DFT results

RhLi3O3 (space group P-1) by HSE06 hybrid DFT → computed band gap 3.49 eV
SnRu3B (space group Pm-3m) by DFT (PBE) → mean atomic volume 14.1 Å3/atom
Cu2KP (space group P4/nmm) by HSEsol → net magnetic moment μ 0.00 μ_B/atom
Pb3CdMg5 (space group P3m1) by r2SCAN meta-GGA → mean atomic volume 26.9 Å3/atom